{"compound": "Al4 In2 N5 Sb1", "space_group": "#156", "system": "under an applied pressure of 2 GPa", "method": "rev-vdW-DF2", "density of states within about 0.4 eV of the Fermi energy [states/eV per atom]": 0.114}
{"compound": "Cs2MgH2F2", "space_group": "I4/mmm", "system": "-3% uniaxial strain along [001]", "method": "GGA-PBEsol", "⟨ε⊥⟩ [%]": 0.541}
{"compound": "Br1 Ni1 S1", "system": "free-standing 2D crystal", "method": "HSE", "remark": "doubtful: this k-mesh is coarse for a metal", "vacuum work function [eV]": 5.52}
{"compound": "Mo1 Re1 S2 Se2", "space_group": "#6", "system": "(001) plane strained biaxially by +2.4%, remaining dimensions unchanged", "method": "PBE+D3(BJ)", "mean nearest-neighbour (NN) spacing [Å]": 2.445, "shortest bond length from Se to its first coordination sphere [Å]": 2.494, "maximum first-shell bond length around selenium [Å]": 2.581}